Computed values

HSE06 predicts that a selenium dopant on an arsenic site (Se(As)) (site 2 of 2) in In7As2Sb5 (P1) (on 1 of 4 sublattice sites) (remark: doubtful) has a substitution energy of 0.04 eV.

PET-OMat-S (machine-learned potential) gives an iron dopant on a titanium site (Fe(Ti)) in 1T-titanium diselenide (on 1 of 9 sublattice sites) (remark: doubtful: it includes the strain energy of another functional's geometry) a substitution energy of 2.84 eV.

optPBE-vdW predicts that Pt substituting for Cu (6-fold site) in LaCu7O12 (Im-3) (1 in 14) (remark: doubtful: it includes the strain energy of another functional's geometry) has a substitution energy of -0.57 eV.

MS0 predicts that an antimony dopant on a tin site (Sb(Sn)) (site 1 of 2) in MoPd12Sn3 (P4/mmm) (on 1 of 6 sublattice sites) (remark: doubtful: it includes the strain energy of another functional's geometry) has a substitution energy of 0.60 eV.

HSE06 predicts that a fluorine dopant on a boron site (F(B)) in aluminum diboride (P6/mmm) (on 1 of 36 sublattice sites) (remark: doubtful) has a substitution energy of 1.54 eV.

HSE06 gives Cr substituting for V in Y2VO5 (C2/c) (1 in 4) a substitution energy of 2.12 eV.

rMS-RPBEl predicts that a barium dopant on a potassium site (Ba(K)) (site 2 of 2) in K2SrSnCl6 (R3) (on 1 of 6 sublattice sites) (remark: doubtful: it includes the strain energy of another functional's geometry) has a substitution energy of -0.64 eV.

PBEsol gives a molybdenum dopant on an iron site (Mo(Fe)) in CaFeNiSi2 (I-4m2) (on 1 of 5 sublattice sites) a substitution energy of 0.83 eV.

LDA predicts that a silicon dopant on an arsenic site (Si(As)) (site 2 of 3) in In5AlN3As3 (Cm) (on 1 of 9 sublattice sites) (remark: doubtful: it includes the strain energy of another functional's geometry) has a substitution energy of 1.26 eV.

HSE06 gives a germanium dopant on an aluminum site (Ge(Al)) in L12 titanium trialuminide (Pm-3m) (on 1 of 24 sublattice sites) (remark: doubtful) a substitution energy of 0.65 eV.

MS0 predicts that a silver dopant on an indium site (Ag(In)) in Rh7In (Fm-3m) (on 1 of 4 sublattice sites) (remark: doubtful: it includes the strain energy of another functional's geometry) has a substitution energy of 1.92 eV.

PBEsol predicts that a scandium dopant on a tin site (Sc(Sn)) in L12 Pt3Sn (on 1 of 8 sublattice sites) has a substitution energy of -2.71 eV.